Task: estimate the PBE result for Ba₃CaZn₂N₄ in Amm2.
Answer: mean nearest-neighbour (NN) distance of barium for a coordination number of 5 2.845 Å